DFT results

1. am-InGaZnO4, In atom (bonded to 6 O; 3.41 Å from the defect) at an O vacancy holding one H (charge +1; as H on metal; the missing O was bonded to 1 In and 3 Ga; nearest metals Ga at 2.0 Å, Ga at 2.3 Å, Ga at 2.4 Å, In at 2.5 Å and Ga at 3.7 Å): DFT (r2SCAN) (remark: not checked against measurements; a learned potential made the glass; without the cell's charged background, about 0.2 eV higher per unit of positive charge; with the core hole its sign may differ) In 1s XPS binding energy shift (initial-state approximation) referenced to the mean of all In sites in the defect-free film -0.21 eV, initial-state ΔBE(In 1s) vs. the same atom without the defect 0.08 eV